Calculated properties

BaPbLa2Ga2O8 (space group P-1) was studied in Boltzmann equation in the hybrid HSE06, where its HSE06 average phonon linewidth-to-frequency ratio at 300 K equals 9.4 %.

Within Boltzmann equation in the hybrid HSE06, orthorhombic Cu5 O8 Pt2 Zn1 (space group Immm, orthorhombic) (temperature: 300) is found to have a HSE06 average phonon linewidth-to-frequency ratio at 300 K of 1.3 % and a ratio of coherences' conductivity κ<sub>C</sub> to total lattice thermal conductivity at 300 K (Boltzmann equation, HSE06) of 1.35 %.